{"compound": "tetragonal TaCo₂Cu", "space_group": "P4/mmm", "method": "SevenNet-l3i5 (machine-learned potential)", "formation energy [eV per atom]": -0.17}
{"compound": "rhombohedral Zr₂InN", "space_group": "R3̄m", "method": "PBEsol", "elastic Debye temperature [K]": 413.6}